Calculated properties

- diamond cubic Si (space group Fd-3m), interstitial Nb, charge +1, spin 1, about C3v symmetry, nucleus: Si with 4 Si at 2.33 to 2.44 Å and 1 Nb at 2.49 Å, 2.49 Å from the atom with the most spin, mean of 3 alike: PBEsol on HSE06 geometries (remark: sensitive to the k-mesh) net spin within the atom's Voronoi cell 0.048 electrons
- diamond-cubic Ge (space group Fd-3m), B_Ge–V_Ge complex, at the measured lattice, charge 0, spin 1/2, about Cs symmetry, nucleus: Ge with 4 Ge at 2.45 to 2.46 Å, 6.26 Å from the atom with the most spin, mean of 2 alike: PBEsol on HSE06 geometries (remark: sensitive to the k-mesh) net spin within the atom's Voronoi cell 0.019 electrons
- cubic GaAs, N_As–V_Ga complex, charge -1, spin 1, about Cs symmetry, nucleus: Ga with 4 As at 2.44 to 2.47 Å, 2.44 Å from the atom with the most spin, mean of 2 alike: PBEsol on HSE06 geometries net spin within the atom's Voronoi cell 0.015 electrons
- 4H-SiC, point defect Fe_Si, 4H polytype, charge -2, spin 2, on the hexagonal site of Si, about Cs symmetry, nucleus: Si with 4 C at 1.82 to 1.91 Å, 3.07 Å from the atom with the most spin, mean of 3 alike: PBEsol on HSE06 geometries (remark: sensitive to the k-mesh) net spin within the atom's Voronoi cell 0.029 electrons
- beta-Si3N4 (space group P63/m), Sb on N's site, charge -1, spin 1/2, on the N site with 3 Si at a mean 1.74 Å, about Cs symmetry, nucleus: Si with 4 N at 1.73 to 1.74 Å, 4.59 Å from the atom with the most spin: DD-PBE0 on HSE06 geometries (remark: this charge is never the stable one) net spin within the atom's Voronoi cell 0.018 electrons
- baddeleyite-type HfO2, N_O–F_i complex, charge -1, spin 1/2, on the O site with 3 Hf at a mean 2.08 Å, about C1 symmetry, nucleus: Hf with 6 O at 2.04 to 2.27 Å and 1 N at 2.15 Å, 2.15 Å from the atom with the most spin: DD-PBE0 on HSE06 geometries (remark: this charge is never the stable one) net spin within the atom's Voronoi cell -0.006 electrons
- wurtzite AlN (space group P63mc), C on Al's site, charge 0, spin 1/2, about Cs symmetry, nucleus: Al with 4 N at 1.87 to 1.94 Å, 2.76 Å from the atom with the most spin, mean of 2 alike: r2SCAN on HSE06 geometries net spin within the atom's Voronoi cell 0.010 electrons
- alpha-quartz SiO2 (space group P3_221), F_O–H_i complex, charge +1, spin 1/2, about C1 symmetry, nucleus: Si with 3 O at 1.57 to 1.59 Å and 1 F at 1.79 Å, 1.98 Å from the atom with the most spin: DD-PBE0 on HSE06 geometries (remark: this charge is never the stable one) net spin within the atom's Voronoi cell 0.014 electrons
- zincblende SiGe, point defect Ge_i, an ordered alloy, charge +1, spin 1/2, about Cs symmetry, nucleus: Ge with 3 Si at 2.39 to 2.42 Å and 1 Ge at 2.48 Å, 3.19 Å from the atom with the most spin: r2SCAN on HSE06 geometries (remark: this charge is never the stable one) net spin within the atom's Voronoi cell 0.028 electrons
- zinc-blende InP (space group F-43m), vacancy of In next to a vacancy of P, charge -1, spin 1/2, about C3v symmetry, nucleus: P with 3 In at 2.51 to 2.53 Å, 4.83 Å from the atom with the most spin, mean of 3 alike: DD-PBE0 on HSE06 geometries (remark: this charge is never the stable one) net spin within the atom's Voronoi cell 0.005 electrons
- monoclinic ZrO2 (space group P2_1/c), point defect Cu_Zr, charge +1, spin 1, about C1 symmetry, nucleus: Zr with 7 O at 2.04 to 2.36 Å, 2.36 Å from the atom with the most spin: DD-PBE0 on HSE06 geometries (remark: a lower, rearranged state exists) net spin within the atom's Voronoi cell -0.016 electrons
- rutile SnO2 (space group P42/mnm), Fe on Sn's site, charge +1, spin 3/2, about D2h symmetry, nucleus: Sn with 6 O at 2.04 to 2.12 Å, 3.17 Å from the atom with the most spin, mean of 2 alike: r2SCAN on HSE06 geometries (remark: the ground state is unsure) net spin within the atom's Voronoi cell 0.007 electrons
- sinoite (Si2N2O), point defect V_N, charge 0, spin 1/2, about C1 symmetry, nucleus: Si with 1 O at 1.62 Å and 3 N at 1.72 to 1.73 Å, 3.04 Å from the atom with the most spin: DD-PBE0 on HSE06 geometries (remark: a lower, rearranged state exists; the state is in doubt) net spin within the atom's Voronoi cell 0.009 electrons
- wurtzite ZnO, Cu_Zn–F_O complex, charge +1, spin 1/2, about Cs symmetry, nucleus: Cu with 3 O at 1.87 to 1.90 Å, part of the defect and with the most spin: r2SCAN on HSE06 geometries net spin within the atom's Voronoi cell 0.646 electrons